Calculated properties

[MACE-MPA-0 (machine-learned potential)] MoMnFeGa (F-43m): min. optical phonon freq. at Γ (imag. as negative) = 180.1 cm⁻¹
[EAM (force field)] Fe2Co3Ni2 (C2/m): min. optical phonon freq. at Γ (imag. as negative) = 132.1 cm⁻¹